Computed values

We ran HSE06 on Pb4BaTeS4 in No. 44 (remark: doubtful: the cell and its end members may not have kept one structure) and found that its enthalpy of mixing ΔH_mix from the Immm end members BaPb4Te5 and BaPb4S5 is 14.17 meV atom⁻¹.